Q: What does ωB97M-V/SMD//B3LYP-D4 give for the second transition state in the aqueous cleavage of the In-N bond of In(OH)2(H2O)-NH2 (a cluster model of InN) by HCl (3 further explicit waters, etchant at 1 mol/L, its parts already together, a path on which the metal first binds the new group; at this point: In-N breaks)?
A: The bond order (Wiberg) of the In–N linkage to the departing fragment is 0.08.